Computed values

reaction Ti(N(CH3)2)* → Ti* + N(CH3)2* on Si-terminated C49-TiSi2(021) (axes a < c < b) by rev-vdW-DF2 → titanium-nitrogen distance in the activated complex (bond being broken) 2.95 angstrom, imaginary frequency of the transition state (magnitude, rigid slab) 115 cm⁻¹, q<sub>Bader</sub>(ads) at the TS 0.20 e, ZPE difference between transition state and initial state -0.01 eV
Ti(NH)F<sub>3</sub>* → TiF<sub>3</sub>* + NH* on N/Ti-terminated TiN(100) by rev-vdW-DF2 → titanium-nitrogen distance in the activated complex (bond being broken) 3.96 angstrom, imaginary frequency of the transition state (magnitude, rigid slab) 136 cm⁻¹, q<sub>Bader</sub>(ads) at the TS -1.22 e, ZPE difference between transition state and initial state -0.05 eV